With DFT-PBEsol, we obtain for Hg2SnPbAs4 (I-42m) (on the lattice of Hg2SnGeAs4) (remark: without LO-TO splitting) a highest zone-center phonon frequency of 240 cm⁻¹.
Calculations on orthorhombic ordered Ta1.5Nb0.5Rh2In (No. 38) (+1.6% biaxial strain in the (010) plane, other dimensions held) with PET-OMAD-S (machine-learned potential) yield an energy relative to the unstrained cell of 9.296 meV/atom and a mean in-plane stress, positive in tension of 5.359 GPa.
Calculations on monoclinic selenium (No. 12) with vdW-DF (remark: without LO-TO splitting) yield a highest zone-center phonon frequency of 344 cm⁻¹. Measurements on Se (trigonal selenium, P3121) find a highest zone-centre phonon of 237 cm⁻¹ (single crystal, A1, Raman).
With hybrid DFT (HSE06), we obtain for Hf2Ge (I4/mcm) (+1.5% uniaxial strain along [100]) an energy relative to the unstrained cell of 2.619 meV/atom and a uniaxial stress, positive in tension of 3.141 GPa.
Calculations on rhombohedral CdGeBr6 (No. 148) (on the lattice of CdSiBr6) with DFT (r2SCAN) yield a mean distance to the nearest neighbour of 2.532 Å and a mean distance from the Ge site to its 6 nearest neighbours of 2.497 Å.
With DFT-PBEsol, we obtain for monoclinic AgAlSTe (No. 9) a bulk modulus of 59 GPa.
With hybrid DFT (HSE06), we obtain for CuIn2SnBi (P3m1) (on the lattice of AuIn2SnBi) (remark: without LO-TO splitting) a highest zone-center phonon frequency of 132 cm⁻¹.
Calculations on tetragonal Pd4Au3Al (No. 139) with HISS+SOC yield a volume of 15.6 Å³ per atom.
With rVV10, we obtain for orthorhombic CuAuIn (No. 74) (remark: doubtful: it includes the strain energy of another functional's geometry) a formation energy of 0.00 eV per atom.
With PET-OMat-S (machine-learned potential), we obtain for cubic HfAg3S4 (No. 215) a longitudinal speed of sound in a polycrystal of 3.184 km/s, a transverse speed of sound in a polycrystal of 1.983 km/s and an elastic Debye temperature of 212.1 K.
Calculations on cubic Hg3PbS4 (No. 215) with MS1 yield a volume of 28.5 Å³ per atom.
With hybrid DFT (HSE06), we obtain for triclinic Ba2LaRuO6 (No. 2) (+0.5% biaxial strain in the (100) plane) (remark: not the ground state) a lattice constant a of 5.996 Å, a lattice constant b of 6.038 Å, a lattice constant c of 6.070 Å, a density of 6.503 g/cm³, a mean distance to the nearest neighbour of 2.154 Å and a shortest distance from Ba to its first shell of neighbours of 2.766 Å.
With hybrid DFT (HSE06), we obtain for NiAs-type barium oxide a computed band gap of 3.83 eV. Experimentally, BaO (cubic, Fm-3m) has a band gap of 3.8 eV (300 K).
Calculations on trigonal Ga6Se5S (No. 156) (+2.4% uniaxial strain along [1-100], other dimensions held) with rVV10 yield a lowest optical phonon at the zone centre (negative if imaginary) of 15.51 cm⁻¹.
Calculations on orthorhombic Ga2AlAsSb2 (No. 44) with DD-RSH-CAM yield a computed smallest direct gap of 1.220 eV.
Calculations on trigonal In3Al3PAs5 (No. 156) with DFT (r2SCAN) yield a mean electron effective mass of 0.10 electron masses.
With DFT (LDA), we obtain for FeCoSi2 (C2/m) a net magnetic moment of 0.20 μB per atom.
Calculations on In4BiSb2Se (I-42m) with hybrid DFT (HSE06) yield a density of states within about 0.4 eV of the Fermi level of 0.249 states/eV per atom and a highest zone-centre vibration of the computed cell of 167.5 cm⁻¹.
Calculations on triclinic ScAsS2 (No. 1) with mTASK yield a computed band gap of 2.07 eV.
Calculations on triclinic Mo8FeW (No. 2) with DFT (r2SCAN) (remark: not the ground state) yield a volume of 15.4 Å³ per atom.
With r2SCAN+SOC, we obtain for orthorhombic InAl2NAs2 (No. 44) (-1.5% biaxial strain in the (100) plane) a volume of 19.3 Å³ per atom.
With mBJ, we obtain for Hf2ZrS2Se4 (C2/m) a hole mass (harmonic mean over directions) of 0.750 m_e.
With hybrid DFT (HSE06), we obtain for tetragonal NaRbK2OI2 (No. 107) (remark: doubtful) a hole mass (harmonic mean over directions) of 1.769 m_e.
With SevenNet-l3i5 (machine-learned potential), we obtain for Sn2PbSi (P-6m2) (remark: doubtful: it relaxed to a cell whose proportions differ from the given one's by over 8%; without LO-TO splitting) a highest zone-center phonon frequency of 389 cm⁻¹.